DFT results

non-crystalline In-Ga oxide of metal composition In:Ga = 2:1, In atom (bonded to 5 O and 1 H; to 6 O without the defect; 2.12 Å from the defect) at an O vacancy holding one H (charge +1; as H on metal; the missing O was bonded to 4 In; nearest metals In at 2.0 Å, In at 2.2 Å, In at 2.3 Å, In at 2.6 Å and In at 3.6 Å) / HSE06 on r²SCAN geometries (remark: such values missed their lab check, which had only other elements; a learned potential made the glass; the sign means little, as η is near 1) / ¹¹⁵In NQCC (C_Q) -221 MHz
amorphous In-Zn oxide (In:Zn = 2:1), In atom (bonded to 5 O; to 6 O without the defect; 2.54 Å from the defect) at an O vacancy (charge +2; the missing O was bonded to 4 In; nearest metals In at 2.1 Å, In at 2.3 Å, In at 2.5 Å, In at 2.6 Å and In at 3.3 Å) / LAK on r²SCAN geometries (remark: such values missed their lab check, which had only other elements; a learned potential made the glass) / ¹¹⁵In NQCC (C_Q) 273 MHz